Computed values

Q: What does r2SCAN give for YCo2RhSi2 (space group Imma, No. 74)?
A: The CIELAB lightness L* is 76, the CIE 1976 a* coordinate is 1, the CIE 1976 b* coordinate is 5 and the CIELAB chroma C* is 5.

Q: What does r2SCAN give for YAu2Zn4 (space group Cmmm)?
A: The CIELAB lightness L* is 84, the CIE 1976 a* coordinate is -3, the CIE 1976 b* coordinate is 2 and the CIELAB chroma C* is 3.

Q: What does r2SCAN give for Ca2Cu4GaGe3 (space group P-4m2, No. 115)?
A: The CIELAB lightness L* is 82, the CIE 1976 a* coordinate is -4, the CIE 1976 b* coordinate is 25 and the CIELAB chroma C* is 25.

Q: What does r²SCAN+rVV10 give for Ba3Cu2Zn2Sb4 (space group P-3m1, No. 164)?
A: The CIELAB lightness L* is 72, the CIE 1976 a* coordinate is 3, the CIE 1976 b* coordinate is 4 and the CIELAB chroma C* is 5.

Q: What does r2SCAN give for Pt5AlP (space group P4/mmm, No. 123)?
A: The CIELAB lightness L* is 82, the CIE 1976 a* coordinate is 1, the CIE 1976 b* coordinate is 0.00 and the CIELAB chroma C* is 1.

Q: What does r2SCAN give for ZrIr (space group Cmcm)?
A: The CIELAB lightness L* is 79, the CIE 1976 a* coordinate is -2, the CIE 1976 b* coordinate is 4 and the CIELAB chroma C* is 4.

Q: What does r2SCAN give for Sc4Ir3Al16 (space group P4/mmm)?
A: The CIELAB lightness L* is 79, the CIE 1976 a* coordinate is 0.00, the CIE 1976 b* coordinate is 3 and the CIELAB chroma C* is 3.

Task: estimate the r2SCAN result for Sr2AuIn (space group P2_1/m, No. 11).
Answer: CIELAB lightness L* 83, CIE 1976 a* coordinate -4, CIE 1976 b* coordinate 19 and CIELAB chroma C* 19

Task: estimate the r2SCAN result for Ba2Zn3InGa4 (space group P-4m2).
Answer: CIELAB lightness L* 78, CIE 1976 a* coordinate 2, CIE 1976 b* coordinate -2 and CIELAB chroma C* 2

Q: What does r2SCAN give for Ba2PdSi (space group Amm2, No. 38)?
A: The CIELAB lightness L* is 72, the CIE 1976 a* coordinate is -3, the CIE 1976 b* coordinate is 4 and the CIELAB chroma C* is 5.

Q: What does r²SCAN+rVV10 give for PtRhS4 (space group C2/m)?
A: The CIELAB lightness L* is 71, the CIE 1976 a* coordinate is -1, the CIE 1976 b* coordinate is -5 and the CIELAB chroma C* is 5.

Q: What does r2SCAN give for Fe5Pt (space group P4/mmm, No. 123)?
A: The CIELAB lightness L* is 81, the CIE 1976 a* coordinate is 2, the CIE 1976 b* coordinate is 5 and the CIELAB chroma C* is 6.

Task: estimate the r2SCAN result for Pd3In2Sb (space group Cmcm, No. 63).
Answer: CIELAB lightness L* 81, CIE 1976 a* coordinate 1, CIE 1976 b* coordinate 3 and CIELAB chroma C* 3

Q: What does r2SCAN give for Ca2In9Sn (space group P4/mmm, No. 123)?
A: The CIELAB lightness L* is 94, the CIE 1976 a* coordinate is 0.00, the CIE 1976 b* coordinate is 2 and the CIELAB chroma C* is 2.

Task: estimate the r2SCAN result for InTa4S8 (space group P6_3/mmc, No. 194).
Answer: CIELAB lightness L* 57, CIE 1976 a* coordinate -3, CIE 1976 b* coordinate -6 and CIELAB chroma C* 6

Task: estimate the r2SCAN result for Rb4PbPa3O12 (space group Im-3m, No. 229).
Answer: CIELAB lightness L* 40, CIE 1976 a* coordinate 0.00, CIE 1976 b* coordinate -12 and CIELAB chroma C* 12

Task: estimate the r2SCAN result for ScCu4Zn8 (space group I4/mmm, No. 139).
Answer: CIELAB lightness L* 82, CIE 1976 a* coordinate 8, CIE 1976 b* coordinate 10 and CIELAB chroma C* 13

Q: What does r2SCAN give for Zr6MnAu2 (space group P-62m, No. 189)?
A: The CIELAB lightness L* is 77, the CIE 1976 a* coordinate is 4, the CIE 1976 b* coordinate is -1 and the CIELAB chroma C* is 4.

Q: What does r2SCAN give for ScMg5Cu6 (space group Cmmm, No. 65)?
A: The CIELAB lightness L* is 89, the CIE 1976 a* coordinate is -1, the CIE 1976 b* coordinate is 6 and the CIELAB chroma C* is 6.

Task: estimate the r2SCAN result for Bi2ZnO6 (space group P4_2/mnm, No. 136).
Answer: CIELAB lightness L* 53, CIE 1976 a* coordinate 1, CIE 1976 b* coordinate -1 and CIELAB chroma C* 2

Task: estimate the r2SCAN result for Zn2GaAl4 (space group R-3m).
Answer: CIELAB lightness L* 95, CIE 1976 a* coordinate -1, CIE 1976 b* coordinate -1 and CIELAB chroma C* 1

Q: What does r2SCAN give for ordered Hf0.5Ti0.5P (space group P-6m2, No. 187)?
A: The CIELAB lightness L* is 76, the CIE 1976 a* coordinate is 1, the CIE 1976 b* coordinate is 8 and the CIELAB chroma C* is 8.

Task: estimate the r2SCAN result for CaAuZn (space group Imm2, No. 44).
Answer: CIELAB lightness L* 83, CIE 1976 a* coordinate -1, CIE 1976 b* coordinate -4 and CIELAB chroma C* 4

Q: What does r2SCAN give for Ni8Si2P (space group Immm, No. 71)?
A: The CIELAB lightness L* is 80, the CIE 1976 a* coordinate is 0.00, the CIE 1976 b* coordinate is 9 and the CIELAB chroma C* is 9.